Simulation summary

crystal; symmetry; case; theory; paramagnetic Curie temperature θp from linear-response theory [K]; energy width of the spin-wave dispersion from a linear-response (LR) calculation [meV]; linear-response magnon speed [km s⁻¹]
tetragonal ThMn₂SiAs₄; I4̄2m; transition: Néel; r2SCAN linear response; -356; 34; 19.5